Simulation summary

| formula | symmetry | lab value | method | result |
|---|---|---|---|---|
| RbLiO | P4/nmm | - | r2SCAN+rVV10 | crystal density 4.04 g cm⁻³; energy relative to the most stable decomposition products 20 meV/atom; cohesive energy E_c 3.32 eV/atom |
| Ga3Pt4Ge5 | P-43m | - | r²SCAN | crystal density 10.53 g cm⁻³; energy relative to the most stable decomposition products 5 meV/atom; cohesive energy E_c 4.66 eV/atom; DOS at the Fermi level 0.27 per eV per atom |
| In3Ir2 | P-3m1 | - | r2SCAN+rVV10 | crystal density 12.61 g cm⁻³; energy relative to the most stable decomposition products 19 meV/atom; cohesive energy E_c 4.84 eV/atom; DOS at the Fermi level 0.60 per eV per atom |
| ReTaZnON3 | P-4m2 | - | r²SCAN | crystal density 10.23 g cm⁻³; energy relative to the most stable decomposition products 37 meV/atom; cohesive energy E_c 5.85 eV/atom |
| V3LaO9 | Pna2_1 | - | GGA-PBEsol | crystal density 5.18 g cm⁻³; energy relative to the most stable decomposition products 110 meV/atom |
| stishovite (SiO2) | P42/mnm | density = 4.287 g/cm³ (stishovite), cohesive energy = 1809.7 kJ/mol, or 6.252 eV per atom (stishovite, 298 K, enthalpy of atomisation from thermochemical data) | r²SCAN | crystal density 4.27 g cm⁻³; cohesive energy E_c 6.33 eV/atom |
| Sr7Si21N32 | Cm | - | r²SCAN | crystal density 3.78 g cm⁻³; energy relative to the most stable decomposition products 26 meV/atom; cohesive energy E_c 5.74 eV/atom |
| Pt4LaBa | F-43m | - | r²SCAN | crystal density 14.25 g cm⁻³; cohesive energy E_c 5.76 eV/atom; DOS at the Fermi level 0.745 per eV per atom |
| Al2Te2Se | Pm | - | r2SCAN+rVV10 | crystal density 4.34 g cm⁻³; energy relative to the most stable decomposition products 35 meV/atom; cohesive energy E_c 3.68 eV/atom |
| CuNi3Te8 | P-3m1 | - | LDA | crystal density 8.12 g cm⁻³; energy relative to the most stable decomposition products 6 meV/atom; DOS at the Fermi level 0.53 per eV per atom |
| AlBe4C2N | P3m1 | - | r²SCAN | crystal density 2.72 g cm⁻³; energy relative to the most stable decomposition products 70 meV/atom; cohesive energy E_c 5.40 eV/atom |
| MgNiPt4Zn4 | P21/m | - | r²SCAN | crystal density 13.40 g cm⁻³; energy relative to the most stable decomposition products 22 meV/atom; cohesive energy E_c 4.10 eV/atom; DOS at the Fermi level 0.24 per eV per atom |